Computed values

SnSi$_2$O$_6$ (space group C222, orthorhombic), +3% [010] uniaxial strain; GGA-PBEsol; largest O–ligand distance in the first coordination shell: 1.624 Å; average strain perpendicular to the loading direction: -0.998 %
NaLiMo$_2$O$_4$ (space group C2/m, monoclinic), (100) biaxial strain, ε = +1.6%; GGA-PBEsol; largest O–ligand distance in the first coordination shell: 2.417 Å; lattice strain Δd/d$_0$ of the (100) planes: -0.928 %
Ba$_3$Ti$_2$SnO$_9$ (space group Cmmm, orthorhombic); GGA-PBE; largest O–ligand distance in the first coordination shell: 2.109 Å
HfTaGeO$_6$ (space group Imm2, orthorhombic), at a pressure of 10 GPa; r2SCAN meta-GGA; largest O–ligand distance in the first coordination shell: 2.530 Å; ΔV/V: -3.885 %